Calculated properties

1. B-for-Al and O-for-N co-substitution pair at the (11$\bar{2}$0) 180° domain wall of wurtzite-structure AlN, armchair IDB, pair at (0.333, 0.667, 0) and (-0.333, 0.333, 0) of nonpolar parent cell, total charge +1, DW area 107 Å²/pair: r²SCAN+rVV10 shortest bond of O (in its preferred domain) 1.83 Å, Bader charge of O (in its preferred domain) -1.75 e
2. Y-for-Al and O-for-N co-substitution pair at the (10$\bar{1}$0) 180° domain wall of wurtzite-structure AlN, zigzag inversion domain boundary IDB*, charge state +1, defect at fractional coordinates (0.333, 0.667, 0) and (0.333, 0.667, -0.5) of the non-polar parent cell, one defect per 93 Å² of wall: r²SCAN+rVV10 shortest bond of O (in its preferred domain) 1.91 Å, Bader charge of O (in its preferred domain) -1.73 e
3. Sc in place of Al paired with O in place of N at the 180° domain wall on (11-20) in wurtzite AlN, the armchair inversion boundary, charge +1, defect at (0.333, 0.667, 0) and (0.333, 0.667, -0.5) of the non-polar parent's cell, one defect per 107 Å² of wall: r²SCAN+rVV10 shortest bond of O (in its preferred domain) 1.93 Å, Bader charge of O (in its preferred domain) -1.72 e
4. complex of one aluminum vacancy and one oxygen atom substituting for nitrogen at the (21$\bar{3}$0)-oriented 180° domain wall of wurtzite AlN, IDB* domain wall, kink-to-kink distance 2½ cells, step carried by the kinks already present, charge -2, two-site defect at (0.333, 0.667, 0) and (0.333, 0.667, -0.5) of the nonpolar parent unit cell, planar defect density of 1 per 82 Å² of wall: r²SCAN+rVV10 shortest bond of O (at its best place at the wall) 1.81 Å, Bader charge of O (at its best place at the wall) -1.76 e, shortest bond of O (in its preferred domain) 1.81 Å, Bader charge of O (in its preferred domain) -1.76 e